Computed values

According to r2SCAN, a neutral Au-on-Zr antisite in ZrAuGaSn (#47) (periodic cell with 32 atoms) has an average nearest-neighbor outward relaxation at the defect site of -0.064 Å and a max. displacement of host atoms of 0.220 Å.
At the PBEsol level, a neutral Pt-on-Cr antisite in CrPt (#123) (periodic cell with 32 atoms) (remark: not the ground state; doubtful) shows an average nearest-neighbor outward relaxation at the defect site of 0.035 Å and a max. displacement of host atoms of 0.041 Å.